Simulation summary

- Mn2Pt [Cmmm]: DFT (r2SCAN) volume 15 Å³ per atom
- Fe3Co3Pt2 [R-3m]: DFT (r2SCAN) volume 13 Å³ per atom
- Li6Tc3N6HF2 [P63/mcm]: DFT (r2SCAN) formation energy -1.1 eV per atom
- ZrTi3Mn6Si2 [P3m1], (11-22) surface: DFT (r2SCAN) surface energy 2.1 J/m²
- Ac2SiO5 [P21/c]: hybrid DFT (HSE06) calculated band gap 5.5 eV
- Hf2SiO6 [C2/c]: DFT (r2SCAN) calculated least direct gap 5.21 eV
- Sr3GdAl8O16 [P21]: DFT (r2SCAN) formation energy -3.3 eV per atom
- Cu2CoSe3 [P-3]: r2SCAN+rVV10 formation energy -0.2 eV per atom
- KNbO2 [P63/mmc]: HSE06, on r2SCAN+rVV10's cells change in the HSE06 band gap for 1% of stretch in the plane -236 meV
- CdGaAsS [R3m], (01-18)-oriented surface: DFT (r2SCAN) surface energy 0.6 J/m²
- MnFe4N5 [Imm2]: DFT (r2SCAN) bulk modulus 161 GPa
- WFeSi [F-43m]: DFT (r2SCAN) volume 14 Å³ per atom
- Li2O2 [Immm]: DFT (r2SCAN) formation energy -1.5 eV per atom; vs observed: Li2O2 (P63/mmc): formation enthalpy -634.3 kJ/mol (298.15 K)
- ScTi15N16S8 [P3m1]: DFT (r2SCAN) volume 12 Å³ per atom
- MgCo2O3 [Cmmm]: hybrid DFT (HSE06) magnetic moment 0.0 μB per atom
- BaCuGaP2 [P21/c]: DFT (r2SCAN) volume 20 Å³ per atom
- ScGaAl2O6 [Pna21]: DFT (r2SCAN) bulk modulus 199 GPa
- Cr2Se2S [C2/c], (021)-oriented surface: r2SCAN+rVV10 surface energy 1.1 J/m²
- AgCo2InTe6 [P1]: r2SCAN+rVV10 formation energy -0.2 eV per atom
- Mg2FeAlMo2O8 [Pmma]: r2SCAN+U formation energy -2.5 eV per atom
- ZnMnGeO4 [Pnma], (201)-oriented surface: r2SCAN+U ionization energy 5.5 eV
- Hf2Si [I4/mcm]: DFT (r2SCAN) bulk modulus 148 GPa
- Ta3C [Immm]: DFT (r2SCAN) volume 15 Å³ per atom
- YTi4N6 [Cmcm]: r2SCAN+DMFT at 600 K with a fixed double counting magnetic ions' share of the states at the poorer edge of the gap by DMFT, taken as 0 if there is no gap or a wide band sets it 0.00 %
- NbV2O6 [P21/c]: r2SCAN+U formation energy -2.7 eV per atom
- Pt9Si [C2/m]: DFT (r2SCAN) density 19.16 g/cm³, energy above competing phases 5 meV/atom, cohesive energy 5.82 eV/atom, states at Fermi level 1.24 per eV per atom
- PbMgO3 [R3c]: DFT (r2SCAN) formation energy -1.8 eV per atom
- ZrW2B4 [Immm]: DFT (r2SCAN) bulk modulus 309 GPa
- Fe8Be8AlSi7 [I4mm], double counting: fixed, bands: r2scan, kelvin: 600: r2SCAN+DMFT at 600 K with a fixed double counting, paramagnetic paramagnet's gap by DMFT 0.0 eV, mass enhancement by DMFT 1.07, electronic heat capacity coefficient γ by DMFT, per formula unit 18.8 mJ/(mol K²), paramagnet's largest lasting local moment along one axis by DMFT 0.06 μB, largest instantaneous local moment along one axis by DMFT 1.50 μB
- KMn2S2 [I4/mmm]: r2SCAN+rVV10 magnetic moment 0.0 μB per atom
- RbMnGa3 [Pm-3m]: DFT (r2SCAN) magnetic moment 0.2 μB per atom
- α-CrF4 [P42/mnm]: r2SCAN+U+rVV10 density 3.57 g/cm³, energy above competing phases 10 meV/atom; vs observed: CrF4 (amorphous): density 2.89 g/cm³